DFT results

gaseous MoCpBr2, name: dibromo(cyclopentadienyl)molybdenum by ωB97X-D3(BJ) -> shortest Mo-C distance (center to ligand) 2.286 Å, longest Mo-C distance (center to ligand) 2.317 Å, Mo-Br distance (center to ligand) 2.451 Å, Br-Mo-Br angle 100 degrees, Br-Mo-Cp angle 130 degrees
gaseous Mo(iPrCp)H, name: hydrido(isopropylcyclopentadienyl)molybdenum by ωB97X-D3(BJ) (remark: a ground state's spin is unsure) -> shortest Mo-C distance (center to ligand) 2.121 Å, longest Mo-C distance (center to ligand) 2.319 Å, Mo-H distance (center to ligand) 1.817 Å, H-Mo-iPrCp angle 160 degrees